DFT results

Within DFT (PBE), PbSnCl4 (Pmn21) is found to have a relative permittivity ε_r (electronic contribution, averaged over directions) of 4.518 and a long-wavelength index of refraction (isotropic average) of 2.126.
GaP (P3m1) was studied in PBE0, where its calculated maximum bandgap in the neighbourhood of the Fermi energy equals 2.963 eV and its calculated energy separation between the highest filled and lowest empty states equals 2.963 eV. In the lab, GaP (F-43m) shows a band gap of 2.24 eV (300 K).
TiSn3S4TeSe3 (R3m) was studied in PET-OMat-S (machine-learned potential), where its G_VRH equals 16.96 GPa, its Hill-averaged Young's modulus equals 43.81 GPa, its elastic constant C11 equals 55.89 GPa, its elastic constant C12 equals 20.65 GPa, its elastic constant C13 equals 23.57 GPa and its elastic constant C33 equals 70.98 GPa.
Within DFT-LDA, tetragonal Na₄Ag₄SeSTe₂ (I4mm, No. 107) is found to have a calculated energy separation between the highest filled and lowest empty states of 0.089 eV.
tetragonal Ru₃Ga (I4/mmm, No. 139) was studied in r2SCAN meta-GGA, where its lattice parameter along the a axis equals 3.716 angstrom, its lattice parameter c equals 7.936 angstrom, its ρ equals 11.30 g/cm³, its average nearest-neighbour interatomic distance equals 2.628 angstrom and its shortest interatomic distance d_min equals 2.628 angstrom.
Within DFT (PBEsol), Sb substituting for Ge in SiGe (R-3m) (1 in 14) (remark: doubtful) is found to have an energy of substitution of 0.9 eV.
The (110) surface of zinc-blende CdTe (F-43m) (9.4 Å film) was studied in r2SCAN+D4, where its γ_surf equals 0.3 J/m².
Within MACE-MPA-0 (machine-learned potential), orthorhombic HfTiSi₄ (F222, No. 22) is found to have an incompressibility of 154 GPa.
the monoclinic HfZrIn₂ (010) surface (P2₁/m, No. 11) (6.1 Å slab) was studied in DFT (PBEsol), where its γ_surf equals 1.5 J/m².
tetragonal HfTi₃O₈ (I4̄2m, No. 121) was studied in SevenNet-0 (machine-learned potential), where its volume equals 10 Å³ per atom.
Within PET-OMat-S (machine-learned potential), scandium-site hafnium (HfSc) in rhombohedral ScInN₂ (R3̄m, No. 166) (1 out of 7) is found to have an energy of substitution of 0.4 eV.
monoclinic ZrTiO₄ (P2₁, No. 4) was studied in DFT-LDA, where its heat of formation equals -3.6 eV per atom. In experiments on ZrTiO4 (Pbcn), the formation enthalpy is -2024.1 kJ/mol, or -3.4964 eV/atom (298 K).
A two-dimensional crystal of rhombohedral CdCl₂ (R3̄m, No. 166) (1 monolayer) was studied in r2SCAN+D3(BJ), where its ionization energy equals 8.4 eV.
A two-dimensional crystal of W₂MoTeS₂Se₃ was studied in HSE06 hybrid DFT (remark: doubtful), where its ionization energy equals 5.8 eV.
Within r2SCAN meta-GGA, the tetragonal VNbO₄ (110) surface (I4₁md, No. 109) (7.0 Å slab) is found to have a γ_surf of 1.1 J/m².
A sheet of Bi2Te2Se (R3m) (1 layer) was studied in HSE06@PBE (remark: doubtful), where its ionization energy equals 6.1 eV.
trigonal InGaAlP₃ (P3m1, No. 156) was studied in PBE0@PBE, where its calculated maximum bandgap in the neighbourhood of the Fermi energy equals 2.252 eV and its calculated energy separation between the highest filled and lowest empty states equals 2.252 eV.
Within DFT (PBEsol), SrCaHfSnO6 (I-4) is found to have an excess enthalpy over a mechanical mixture of I4/m Sr₂HfSnO₆ and I4/m Ca₂HfSnO₆ of 0.873 meV atom⁻¹.
Within DFT (PBEsol), tetragonal HfZrC₂ (P4/nmm, No. 129) is found to have an electronic DOS in a window of about ±0.2 eV centered on the Fermi energy of 0.144 states/eV per atom.
Within DFT (PBE), a film, in (010) orientation, of LaNiC₂ (thickness ≈ 9 Å, indices referred to the ordered cell) is found to have an electron work function of 3.4 eV.
Beryllium-site gold (AuBe) in tetragonal BeZnO₂ (I4̄2d, No. 122) (1 out of 8) was studied in DFT (PBE), where its lattice parameter along the a axis equals 4.335 angstrom, its lattice parameter c equals 8.379 angstrom, its average bond length at the dopant site (4 nearest neighbors) equals 2.194 angstrom and its change in average atomic volume equals 6.123 %.
Within DFT (PBEsol), the trigonal NiCu₂Al₃ (101̄0) surface (P3̄m1, No. 164) (14.3 Å slab) is found to have an electronic DOS in a window of about ±0.2 eV centered on the Fermi energy of 0.263 states/eV per atom.
CrB-type ZrSi was studied in DFT (PBEsol) (remark: doubtful), where its average v_F equals 4.874 10⁵ m/s.
Within HSE06@PBE, a (001) film of MgS (about 10 Å thick, with Sn for the outermost Mg) is found to have a calculated lowest direct bandgap of 1.314 eV.